{"formula": "Ba-Y compound BaY", "sg": "P-6m2", "xc": "r²SCAN", "DOS near E_F (about ±0.2 eV) [states/eV per atom]": 1.788, "average Fermi velocity [10⁵ m/s]": 2.047, "intraband plasma frequency ω_p (isotropic average) [eV]": 2.767, "intraband plasma frequency ω_p (E ∥ ab) [eV]": 2.927, "bare c-axis plasma frequency ω_p,c [eV]": 2.416, "ρ × λ (directional average) [10⁻¹⁶ Ω m²]": 16.78}
{"formula": "Sn₅GeSi₃C", "sg": "Cm", "case": "-3% biaxial strain in the (001) plane", "xc": "HSE06", "DOS near E_F (about ±0.2 eV) [states/eV per atom]": 0.040, "energy difference ΔE with respect to the unstrained lattice [meV atom⁻¹]": 18.57, "⟨σ_∥⟩ (tension positive) [GPa]": -4.144}